* RbLiCdF6 in P312, trigonal: MS2 mean density of states in a window of roughly ±0.2 eV centred on E_F 1.070 states/eV per atom
* Ta3GeC in Cmcm, orthorhombic: OFR2 mean density of states in a window of roughly ±0.2 eV centred on E_F 0.383 states/eV per atom
* WMnMoAl in F-43m, cubic: SCAN mean density of states in a window of roughly ±0.2 eV centred on E_F 0.856 states/eV per atom, average band velocity magnitude at E_F 2.859 10⁵ m/s, spin polarisation near the Fermi level -19.79 %, largest local spin magnetic moment μ_spin 3.216 μ_B
* HoCo3B2 in P6/mmm, hexagonal: OFR2 (remark: doubtful: the cells may be in different spin or electronic states, so their differences needn't come from the stated change) mean density of states in a window of roughly ±0.2 eV centred on E_F 1.134 states/eV per atom, spin polarisation near the Fermi level -60.98 %, largest local spin magnetic moment μ_spin 3.653 μ_B [observed: HoCo3B2 (phase not stated): ordered moment = 5.08 μB (for Ho, 4.5 K, neutron diffraction)]